Formula & Theory & Remark & W_sep [J/m²] \\
\hline
(10-14)[1-210] symmetric tilt grain boundary in hcp Hf & DFT-PBEsol & not checked against measurements; may depend on the cell's size & 3.34 \\